Calculated properties

Bi substituting for Te in CsAuCdTe2 in C2/m (1 in 12) was studied in GGA-PBEsol, where its lattice constant a equals 6.986 Å, its lattice constant b equals 14.21 Å, its lattice constant c equals 7.098 Å, its mean distance from the doped site to its 3 nearest neighbours equals 2.813 Å and its change in volume per atom equals -0.173 %.

SnGe₄Si in No. 156 was studied in SCAN, where its theoretical gap between filled and empty levels equals 0.000 eV.

Within r²SCAN, ordered Mg₀.₅Zn₀.₅Se₀.₇₅Te₀.₂₅ in No. 8 is found to have a lattice constant a of 13.82 Å, a lattice constant b of 4.194 Å and a lattice constant c of 7.290 Å.

Sn₆S₂SeTe₃ in No. 12 was studied in GGA-PBEsol, where its lowest optical phonon at the zone centre (negative if imaginary) equals 10.75 cm⁻¹.

Within HISS, a neutral S-on-Br antisite in a sheet of ZrS2Br2 (30-atom cell) (remark: doubtful) is found to have a theoretical widest gap near the Fermi level of 1.447 eV.

The (110) surface of KVCl6 in F-43m (17.0 Å film) was studied in HSE, where its ionization potential equals 8.14 eV.

Within WC, TiV₂Si₆ in No. 21 is found to have a density of states within about 0.4 eV of the Fermi level of 0.381 states/eV per atom.

Ti₅V₃C₂N₂(010) surface in No. 8 (10.2 Å film) was studied in r²SCAN (remark: doubtful: differences from other cells or methods may come from unequal k-meshes, smearings or other settings), where its largest spin moment on one atom equals 1.666 μB.

CaPdAuGa₂(100) surface in No. 129 (4.2 Å film) was studied in HSE (remark: doubtful), where its work function equals 3.60 eV.

TiTaRu2Al4 in P4mm was studied in GGA-PBEsol, where its theoretical band gap equals 0.00 eV.

Ni-site Sb in NiB in No. 63 (1 in 12) was studied in r²SCAN, where its lattice constant a equals 3.096 Å, its lattice constant b equals 7.342 Å, its lattice constant c equals 3.001 Å, its mean distance from the doped site to its 7 nearest neighbours equals 2.346 Å and its change in volume per atom equals 7.971 %.

Cs₂Al₂P₂S(010) surface in No. 12 (4.0 Å film) was studied in r2SCAN+SOC, where its electron affinity equals 1.27 eV.

Neutral Se on the Pb site in PbCd₃SSe₃ in No. 25 (32-atom cell) was studied in GGA-PBEsol, where its theoretical widest gap near the Fermi level equals 1.042 eV and its theoretical gap between filled and empty levels equals 1.042 eV.

Cd5S4Se in I-4 was studied in HSE, where its volume equals 26.2 Å³ per atom.

Zr₆C₅ in No. 12 was studied in PET-MAD-S 1.6 (machine-learned potential), where its volume equals 14.4 Å³ per atom.

A neutral Au vacancy in Mg₄Au₂Zn in No. 166 (28-atom cell, from the pure elements) was studied in HSE (remark: doubtful: it includes the strain energy of another functional's geometry), where its defect formation energy equals 1.96 eV.

Within HSE, Sc₃GaO(10-10) surface in No. 194 (21.0 Å film) is found to have a theoretical band gap of 0.00 eV.

ordered HfS₁.₂₅Te₀.₇₅ in No. 6 was studied in rev-vdW-DF2, where its density of states within about 0.4 eV of the Fermi level equals 0.144 states/eV per atom.

NiBiTe(11-20) surface in No. 156 (4.0 Å film) was studied in LDA, where its work function equals 4.81 eV.

A neutral N vacancy (site 3 of 5) in Ta₃W₅C₃N₅ in No. 6 (32-atom cell) was studied in r²SCAN, where its density of states within about 0.4 eV of the Fermi level equals 0.390 states/eV per atom.

Within r²SCAN, neutral Sn on the In site in Au₂InSn₃ in No. 187 (36-atom cell, from the pure elements) (remark: doubtful) is found to have a defect formation energy of 0.05 eV.

In experiments on bulk TiB (Pnma), the band gap is 0 eV (a metal, no gap). Within HSE, CrB-type TiB(100) surface (6.5 Å film) is found to have a theoretical band gap of 0.00 eV.

Within r²SCAN, LiFePb₂O₆ in No. 146 is found to have a mean distance from Pb to its 6 nearest neighbours of 2.263 Å.

Hf₂Nb₂C₃ in No. 2 was studied in rMS-RPBEl, where its density of states within about 0.4 eV of the Fermi level equals 0.313 states/eV per atom.